compound & symmetry & system & theory & remark & net spin within the atom's Voronoi cell [electrons] \\
\hline
elemental silicon (Si) & - & point defect Mn_Si, charge 0, spin 3/2, about C3v symmetry, nucleus: Si with 4 Si at 2.35 to 2.37 Å, 3.84 Å from the atom with the most spin, mean of 6 alike & PBEsol on HSE06 geometries & may be spin-contaminated & -0.008 \\
4H-SiC & P63mc & N on C's site next to a vacancy of Si, 4H polytype, charge -1, spin 1, on the hexagonal site of C and the quasi-cubic site of Si, about Cs symmetry, nucleus: Si with 4 C at 1.82 to 1.90 Å, 1.82 Å from the atom with the most spin, mean of 2 alike, the lower in isotropic coupling's size of 2 such & DD-PBE0 on HSE06 geometries & - & 0.003 \\
alpha-quartz silicon(IV) oxide & P3_221, trigonal & Mg_Si–N_O, charge -1, spin 1, about C1 symmetry, nucleus: Si with 3 O at 1.60 Å and 1 N at 1.76 Å, 1.76 Å from the atom with the most spin & PBEsol on HSE06 geometries & - & 0.024 \\
beta-trisilicon tetranitride & - & C_N–P_Si, charge +1, spin 1/2, on the N site with 3 Si at a mean 1.73 Å, about Cs symmetry, nucleus: P with 3 N at 1.66 Å and 1 C at 1.74 Å, part of the defect, 1.74 Å from the atom with the most spin & r2SCAN on HSE06 geometries & - & 0.026 \\
monoclinic HfO2 & P21/c & interstitial Co, charge 0, spin 1/2, about C1 symmetry, nucleus: Hf with 7 O at 2.04 to 2.25 Å, 4.88 Å from the atom with the most spin & DD-PBE0 on HSE06 geometries & - & -0.007 \\